CdAg2SiSe2S2 (C2) | r²SCAN | formation energy from the elements -0.50 eV per atom
Li5ICl4 (R-3m) | r²SCAN | formation energy from the elements -1.89 eV per atom